crystal & symmetry & case & theory & result \\
\hline
Ge$_{5}$Y$_{2}$ & Pmmn, #59 & - & r2SCAN meta-GGA & near-Fermi-level density of states (DOS, window half-width ≈ 0.4 eV) 0.363 states/eV per atom \\
Cu$_{2}$IrMg & P4/mmm, #123 & neutral O at an interstitial site (O$_{i}$), periodic cell with 32 atoms & r2SCAN meta-GGA & near-Fermi-level density of states (DOS, window half-width ≈ 0.4 eV) 0.439 states/eV per atom \\
Al$_{2}$Ga$_{3}$P$_{3}$Sb$_{2}$ & R3m, #160 & - & r2SCAN meta-GGA & near-Fermi-level density of states (DOS, window half-width ≈ 0.4 eV) 0.029 states/eV per atom \\
Ge$_{3}$Pt$_{2}$W & Pmc2$_{1}$, #26 & neutral Ge interstitial (Ge$_{i}$), periodic cell with 24 atoms & r2SCAN+SOC & near-Fermi-level density of states (DOS, window half-width ≈ 0.4 eV) 0.309 states/eV per atom \\
Ag$_{3}$AlCa$_{2}$Ga$_{4}$ & P-4m2, #115 & neutral vacant Ag site (VAg) (5-fold site), periodic cell with 30 atoms & HSEsol & near-Fermi-level density of states (DOS, window half-width ≈ 0.4 eV) 0.382 states/eV per atom \\
GaNbZn$_{2}$ & P4/mmm, #123 & neutral vacant Ga site (VGa), periodic cell with 32 atoms & DFT (PBEsol) & near-Fermi-level density of states (DOS, window half-width ≈ 0.4 eV) 0.281 states/eV per atom \\
Nb2RuIr9 & P4/mmm & - & HSE12 & near-Fermi-level density of states (DOS, window half-width ≈ 0.4 eV) 0.448 states/eV per atom \\
Cu$_{3}$Ir$_{2}$Ru$_{3}$ & P-3m1, #164 & - & vdW-DF-cx & near-Fermi-level density of states (DOS, window half-width ≈ 0.4 eV) 0.843 states/eV per atom \\
BiTi$_{6}$Zn & Pm-3, #200 & substitutional Ge on the Bi site (GeBi), substituted fraction x = 1/4 & r2SCAN+rVV10 & near-Fermi-level density of states (DOS, window half-width ≈ 0.4 eV) 1.252 states/eV per atom \\
Cu$_{3}$Zr & C2/m, #12 & neutral vacant Cu site (VCu) (site 2 of 3), periodic cell with 36 atoms & DFT (PBEsol) & near-Fermi-level density of states (DOS, window half-width ≈ 0.4 eV) 0.887 states/eV per atom \\
MgOY$_{3}$ & C2/m, #12 & substitutional B on the O site (BO), substituted fraction x = 1/7 & DFT (PBEsol) & near-Fermi-level density of states (DOS, window half-width ≈ 0.4 eV) 0.844 states/eV per atom \\
Hf$_{2}$MgNi$_{9}$ & P4/mmm, #123 & - & DFT-LDA & near-Fermi-level density of states (DOS, window half-width ≈ 0.4 eV) 0.936 states/eV per atom; electron spin polarization in an energy window around E$_{F}$ -12.38 %; maximum spin magnetic moment on a single atom 0.249 μ_B \\
As$_{6}$La$_{5}$Y & C2/m, #12 & neutral Y interstitial (Y$_{i}$), periodic cell with 36 atoms & HSE06 hybrid DFT & near-Fermi-level density of states (DOS, window half-width ≈ 0.4 eV) 0.198 states/eV per atom \\
TiW & Pmmn, #59 & neutral vacant W site (VW) (next to 8 Ti and 6 W), periodic cell with 32 atoms & DFT (PBEsol) & near-Fermi-level density of states (DOS, window half-width ≈ 0.4 eV) 1.337 states/eV per atom \\
Cd$_{2}$GePt$_{2}$Si & Pmc2$_{1}$, #26 & - & WC & near-Fermi-level density of states (DOS, window half-width ≈ 0.4 eV) 0.330 states/eV per atom \\
W3ReS4Se4 & Pmm2, #25 & - & rVV10 & near-Fermi-level density of states (DOS, window half-width ≈ 0.4 eV) 0.249 states/eV per atom; electron spin polarization in an energy window around E$_{F}$ 4.96 %; maximum spin magnetic moment on a single atom 0.196 μ_B \\